Computed values

r2SCAN predicts that a-Ti$_{0.62}$(Si,Ge)0.38/Si$_{0.5}$Ge$_{0.5}$ contact sample 3 with S incorporated on Ge site 3 (layer 3, neighbouring atoms: 1 Ti, 1 Ge, 2 Si) has a dopant-induced volume change of -2.65 Å^3, a residual energy following removal of the dopant impurity of 0.00026 eV and a size of the volume change retained after the dopant is taken out of 0.16 Å^3.
r2SCAN (VASP, relaxed, arrangements: 3) predicts that the O–Si⁴⁺–O hop of H around site 16 (∠Si–O–Si = 131° and 139°) in model D of a thick Si(001)–SiO$_{2}$ interface has a total-energy change for the migration step of 0.610 eV.
BEEF-vdW (VASP, free layers: 2, k points: 12, layers: 4) predicts that O$_{2}$/Ir(111) (clean surface) has an O$_{2}$ dissociation barrier height of 0.00 eV, a dissociative adsorption energy of O$_{2}$ of -2.90 eV and a work function Φ before O$_{2}$ reaches the surface of 5.71 eV.
r2SCAN (VASP, relaxed) predicts that sample 4 of the a-Ti$_{0.50}$(Si,Ge)0.50/Si$_{0.5}$Ge$_{0.5}$ contact stack with P in place of Ge in the film (site 6, coordination shell of 7 Ti, 1 Ge and 1 Si) has a ΔE$_{seg}$ (bulk reference) of -1.31 eV, a change in electron barrier height (ΔΦ$_{B}$,n) of 0.07 eV and a dopant-induced volume change of 0.234 Å^3.
HSE06 gives the Pt atom migrating along the Si(II)–O–Si(IV) linkage (across 30, 163° Si–O–Si angle) in model D of the interface between Si(110) and SiO$_{2}$ strained by +2.0% a formation energy (reference: atom in c-Si) of 2.05 eV and an activation energy for migration of 0.68 eV.
r2SCAN (VASP, on a learned potential's structure, cutoff ev: 450, mesh ang: 32, semicore: True) gives a (10-11) grain boundary in Ru with C in hole 1 and C in hole 2 an energy of segregation per defect of -0.48 eV.
r2SCAN gives S substituting for Si in plane 2 (site 2, 4 Si neighbors) at the a-Pt$_{0.50}$Si$_{0.50}$/Si interface, sample 4 a dopant-induced volume change of 4.40 Å^3, a residual energy following removal of the dopant impurity of 0.00061 eV and a size of the volume change retained after the dopant is taken out of 0.13 Å^3.
r2SCAN (our DFT code) gives oxygen on a monolayer of Rh on Re on Ru(0001) at +3% strain an adsorption energy of atomic oxygen at 1/4 monolayer coverage of -1.71 eV and an adsorbate-induced work function change at 1/4 ML of 0.57 eV.
r2SCAN gives an amorphous Ti$_{0.62}$(Si,Ge)0.38 contact on Si$_{0.5}$Ge$_{0.5}$ (sample 3) with Sb in place of the plane-1 Si atom at site 1 (adjacent to 3 Ti, 2 Ge and 1 Si) a dopant-induced volume change of 6.94 Å^3, a residual energy following removal of the dopant impurity of 0.00040 eV and a size of the volume change retained after the dopant is taken out of 0.069 Å^3.
RPA (VASP, free layers: 2, k points: 12, layers: 4) predicts that adsorbed oxygen on a single-layer Tc skin on Re(0001) (slab strained by -2%) has an adsorption energy of atomic oxygen at 1/4 monolayer coverage of -3.55 eV and an adsorption energy of oxygen on increasing the coverage from 1/4 to 1/2 ML of -3.26 eV.
HSE06 + SOC gives sample 4 of Si$_{0.5}$Ge$_{0.5}$ contacted by amorphous Ti$_{0.33}$(Si,Ge)0.67 with the Si atom at site 1 of plane 3 (adjacent to 3 Ge and 1 Si) replaced by Se a ΔE$_{seg}$ (bulk reference) of -1.41 eV and a change in electron barrier height (ΔΦ$_{B}$,n) of -0.649 eV.
HSE06 gives Pb hopping along Si²⁺-S(for O)-Si³⁺ at a rough Si(001)/SiO2 interface (across 22: Si-O-Si 150°) a total-energy change for the migration step of -0.970 eV.